Calculated properties

PET-OMAD-S+D3(BJ) (machine-learned potential) run on ScAgTe2 [R3m] finished: relative total energy (P-3m1 phase taken as zero) = 62.69 meV per atom